First-principles data

According to PBEsol, Se3W (P21/c) has a volume per atom of 22.5 Å^3/atom.

According to PBE, AlAs has an average electron effective mass of 0.33 mₑ. Experimentally, AlAs (F-43m) has an electron mass of 0.71 m_e (density-of-states, X minimum).